Computed values

[r²SCAN+rVV10] non-polar orthorhombic (Pbcn) Hf0.5Zr0.5O2 with N on 3.12% of the anion sites and F on 3.12% of the anion sites, stress-free, Hf16Zr16O60N2F2 SQS supercell, one configuration: effective coordination number of F = 2.8, mean bond length of F = 2.248 Å, effective coordination number of N = 3.0, mean bond length of N = 2.060 Å